{"formula": "TiAl", "sg": "P4/mmm", "case": "Cl_i, Cl2 partial pressure of 1 bar, provided no compound precipitates", "xc": "RPBE on rescaled r²SCAN geometries", "remark": "not checked against measurements; run without spin, though r2SCAN would give the crystal moments", "log10 of the solubility in Cl atoms per host atom (100 °C)": -36.6, "log10 of the solubility in Cl atoms per host atom (400 °C)": -22.5, "log10 of the solubility in Cl atoms per host atom (800 °C)": -15.9}
{"formula": "MoSi2", "sg": "I4/mmm", "case": "Cl_i, p(HCl) = p(H2) = 1 bar, assuming no compound formation", "xc": "RPBE on rescaled r²SCAN geometries", "remark": "not checked against measurements", "log10 of the solubility in Cl atoms per host atom (100 °C)": -125.8, "log10 of the solubility in Cl atoms per host atom (400 °C)": -72.1, "log10 of the solubility in Cl atoms per host atom (800 °C)": -47.0}
{"formula": "VN", "sg": "P-6m2", "case": "Cl_i, Cl kicks out one N and occupies its site, HCl and H2 partial pressures of 1 bar each, neglecting compound formation", "xc": "r2SCAN", "remark": "not checked against measurements; the lowest interstitial has a host atom off its site, which may take a high barrier to reach; in the undisturbed crystal it would dissolve less, bind to vacancies much more strongly and perhaps move faster; the small cell strains the interstitial, raising its energy", "log10 of the solubility in Cl atoms per host atom (100 °C)": -134.7, "log10 of the solubility in Cl atoms per host atom (400 °C)": -77.0, "log10 of the solubility in Cl atoms per host atom (800 °C)": -50.2}
{"formula": "WC", "sg": "P-6m2", "case": "Cl_i, Cl kicks out one C and occupies its site, HCl and H2 partial pressures of 1 bar each, neglecting compound formation", "xc": "RPBE on rescaled r²SCAN geometries", "remark": "not checked against measurements; the small cell strains the interstitial, raising its energy", "log10 of the solubility in Cl atoms per host atom (100 °C)": -136.2, "log10 of the solubility in Cl atoms per host atom (400 °C)": -77.7, "log10 of the solubility in Cl atoms per host atom (800 °C)": -50.5}
{"formula": "Hf", "sg": "P6_3/mmc", "case": "Cl_i, p(HCl) = p(H2) = 1 bar, assuming no compound formation", "xc": "PBEsol on rescaled r²SCAN geometries", "remark": "not checked against measurements", "log10 of the solubility in Cl atoms per host atom (100 °C)": -8.3, "log10 of the solubility in Cl atoms per host atom (400 °C)": -7.0, "log10 of the solubility in Cl atoms per host atom (800 °C)": -6.3}
{"formula": "NbN", "sg": "P-6m2", "case": "interstitial Cl, Cl takes a site of N and pushes that atom out, under 1 bar each of HCl and H2, if no compound forms", "xc": "PBEsol on rescaled r²SCAN geometries", "remark": "not checked against measurements; the small cell strains the interstitial, raising its energy", "log10 of the solubility in Cl atoms per host atom (100 °C)": -123.4, "log10 of the solubility in Cl atoms per host atom (400 °C)": -70.7, "log10 of the solubility in Cl atoms per host atom (800 °C)": -46.1}
{"formula": "W", "sg": "Pm-3n", "case": "Cl_i, p(HCl) = p(H2) = 1 bar, assuming no compound formation", "xc": "r²SCAN+rVV10 on rescaled r²SCAN geometries", "remark": "not checked against measurements", "log10 of the solubility in Cl atoms per host atom (100 °C)": -102.6, "log10 of the solubility in Cl atoms per host atom (400 °C)": -59.4, "log10 of the solubility in Cl atoms per host atom (800 °C)": -39.3}
{"formula": "Nb4N3", "sg": "I4/mmm", "case": "interstitial Cl, under 1 bar of Cl2, if no compound forms", "xc": "PBEsol on rescaled r²SCAN geometries", "remark": "not checked against measurements", "log10 of the solubility in Cl atoms per host atom (100 °C)": -40.0, "log10 of the solubility in Cl atoms per host atom (400 °C)": -24.6, "log10 of the solubility in Cl atoms per host atom (800 °C)": -17.5}
{"formula": "Mo2C", "sg": "Pbcn", "case": "interstitial Cl, under 1 bar each of HCl and H2, if no compound forms", "xc": "r²SCAN+rVV10 on rescaled r²SCAN geometries", "remark": "not checked against measurements; the lowest interstitial has a host atom off its site, which may take a high barrier to reach; in the undisturbed crystal it would dissolve less, bind to vacancies more strongly and perhaps move faster", "log10 of the solubility in Cl atoms per host atom (100 °C)": -82.6, "log10 of the solubility in Cl atoms per host atom (400 °C)": -48.2, "log10 of the solubility in Cl atoms per host atom (800 °C)": -32.2}